Calculated properties

Formula & Space group & Theory & Density [g/cm³] & Cohesive energy [eV/atom] \\
\hline
monoclinic CuVO(PO$_{4}$) & Cc, #9 & r²SCAN+rVV10 & 4.28 & 5.53 \\